- InGaZnO₄ (amorphous, low density, 5.24 g/cm³), In atom (neighbours O at 2.00, 2.06, 2.12 and 2.12 Å; nearest metal Ga at 3.11 Å; 4.31 Å from the defect) at an O vacancy (charge +1; the missing O was bonded to 2 In and 2 Zn; nearest metals In at 2.2 Å, Zn at 2.4 Å, In at 2.5 Å, Zn at 2.6 Å and Ga at 3.7 Å): HSE06 on r2SCAN geometries (remark: not checked against measurements; a learned potential made the glass; this method's Ga and In couplings were 30 to 70% too small in two measured radicals; the isotropic part lacks core polarization; this form is never the stable one in HSE06) isotropic ¹¹⁵In hyperfine coupling 80.0 MHz, principal ¹¹⁵In hyperfine value (smallest in size) 76.8 MHz, principal ¹¹⁵In hyperfine value (middle in size) 77.0 MHz, principal ¹¹⁵In hyperfine value (largest in size) 86.3 MHz
- amorphous In-Zn oxide (In:Zn = 1:5), In atom (neighbours O at 2.06, 2.15, 2.17, 2.19 and 2.29 Å; nearest metal Zn at 3.02 Å; 5.62 Å from the defect) at an O vacancy (charge +1; the missing O was bonded to 1 In and 3 Zn; nearest metals Zn at 1.7 Å, Zn at 2.3 Å, Zn at 2.4 Å, In at 2.6 Å and Zn at 3.3 Å): DFT-r2SCAN (remark: not checked against measurements; a learned potential made the glass; this method's Ga and In couplings were 30 to 70% too small in two measured radicals; the isotropic part lacks core polarization; this form is never the stable one in HSE06) isotropic ¹¹⁵In hyperfine coupling 98.0 MHz, principal ¹¹⁵In hyperfine value (smallest in size) 95.0 MHz, principal ¹¹⁵In hyperfine value (middle in size) 95.0 MHz, principal ¹¹⁵In hyperfine value (largest in size) 103 MHz